crystal	space group	system	method	remark	result
clean rutile SnO<sub>2</sub>(110) surface	-	surface O atom (bonded to 2 Sn, and to Hf of the adsorbate; 0.1 Å above the adsorbate-free surface's top heavy atom) beside reacted HfCp(NMe2)3 (split into C9H17HfN2 (on O) and C2H6N (on Sn)), surface concentration Γ = 0.78 nm⁻²	HSE06 ΔSCF on r2SCAN+rVV10 geometries	its lab check passed, but had no case like this; other products may be lower	binding energy E<sub>b</sub> of the oxygen 1s level with respect to the vacuum level of the surface without adsorbates (calibrated to one measured line) 536.71 eV; O 1s core-level shift with respect to the substrate line -0.29 eV
near-interface Ga_Si in an a-SiO<sub>2</sub>/a-InGaZnO<sub>4</sub> stack	-	at a depth of 5.7 Å in amorphous SiO<sub>2</sub> from interface 1, 4-fold coordinated by O	TASK	one site in one model; one charge is only metastable; involves a charge at which the stack's own anions bond to each other; the same calculation in HSE06 missed its lab check	Fermi level above the amorphous InGaZnO<sub>4</sub> VBM at which charge states +1 and 0 have equal formation energy -1.42 eV
diffusion of the interstitial H along the Σ11 (113)[1-10] symmetric tilt grain boundary in fluorite NiSi2	-	-	r2SCAN	not checked against measurements	migration barrier along [1-10] 0.51 eV; migration barrier along [33-2] 0.92 eV; lowest-direction migration energy relative to bulk 0.23 eV; migration barrier in the easiest direction minus the bulk's, plus the segregation energy -0.98 eV
the reaction Ru(CH3)Cp(CO)2* + H* → RuCp(CO)2* + CH4* on Ru(0001) precovered with 10.1 H per nm²	-	1.59 nm² cell	r2SCAN+rVV10//rev-vdW-DF2	the same calculation in rev-vdW-DF2 missed its lab check on clean surfaces' barriers; the search may have missed a lower arrangement of the layer; the clean surface's value is doubtful; the clean surface's cell may differ in width	transition-state destabilisation relative to the clean surface, both energies referenced to the gas (positive = less stable) 0.34 eV
m-hafnium oxide	-	sulfur-calcium pair (SO–CaHf), charge -1, spin 1/2, on the O site with 3 Hf at a mean 2.08 Å, about C1 symmetry, nucleus: Hf with 7 O at 2.05 to 2.25 Å and 1 S at 2.75 Å, 2.75 Å from the atom with the most spin	r2SCAN on HSE06 geometries	this charge is never the stable one; the isotropic part lacks core polarization	isotropic component of the ¹⁷⁷Hf hyperfine tensor -11.0 MHz; ¹⁷⁷Hf anisotropic hyperfine parameter b (A∥ = a + 2b) 0.30 MHz
cubic tantalum carbide	-	V<sub>Ta</sub>-mediated Zr<sub>Ta</sub> diffusion, path: the lowest for long-range travel	r2SCAN	a rival form or path lies close; not checked against measurements	minimum eigenvalue of ΔP<sub>ij</sub> = P<sub>ij</sub>(saddle) − ⟨P<sub>ij</sub>(ground state)⟩, averaged over orientations, P being the elastic dipole tensor (positive for expansion) 3.5 eV; intermediate principal value of the saddle-point elastic dipole tensor relative to the orientation-averaged ground state (positive = expansive) 10.9 eV; maximum eigenvalue of the elastic dipole difference P<sub>saddle</sub> − ⟨P<sub>gs</sub>⟩, with ⟨ ⟩ the average over orientations (positive = expansive) 37.5 eV
IGZO	P2/m	fluorine-aluminum pair (F<sub>i</sub>–Al<sub>Ga</sub>), ordered cation arrangement, net magnetization 2 μB (q = +1), 1 μB (q = 0)	HSE06	the same atoms are lower as another defect; such values missed their lab check	effective phonon energy ħΩ in charge state +1, along the +1/0 configuration coordinate 23 meV; Franck–Condon shift d<sub>FC</sub> in charge state 0, from the geometry of charge state +1 1.40 eV; S (q = 0, from the q = +1 geometry) 44; effective phonon energy ħΩ in charge state 0, along the +1/0 configuration coordinate 28 meV
initially bare Ir(100), after adsorbing 10.2 N per nm²	-	1.18 nm² cell	r2SCAN+rVV10	a rebuilt layer, which a real surface needn't reach	no. of broken back bonds (whole cell) 21